Calculated properties

Q: What does HSE06@PBE give for SnSi5C6 (P3m1) (+3% uniaxial strain along [11-20], other dimensions held)?
A: The calculated direct gap E_g,dir is 3.474 eV.

Q: What does DFT (PBEsol) give for hexagonal Na6SiO (No. 187)?
A: The N(E) within ~0.2 eV of E_F is 0.312 states/eV per atom.

Task: estimate the r2SCAN meta-GGA result for monoclinic Sn3TiS4Se4 (No. 12) (+1% biaxial strain parallel to (010)).
Answer: longest center-to-vertex distance in the S coordination polyhedron 2.600 Å and strain component in the direction normal to (010) -0.539 %

Task: estimate the DFT (PBE) result for Ba2TiRuO6 (Fm-3m) (started as I4/m).
Answer: formation energy per atom -2.44 eV per atom